First-principles data

compound	space group	functional	remark	alloy formation enthalpy from the P3m1 parent compounds In3GaSe2S2 and In3GaSe2Te2 [meV atom⁻¹]
ordered In0.75Ga0.25Se0.5Te0.25S0.25	P31m	r2SCAN+D4	doubtful: it includes the strain energy of another functional's geometry	-3.029
In9Ga3Se6Te5S	P31m	r2SCAN+D4	doubtful: it includes the strain energy of another functional's geometry	-0.837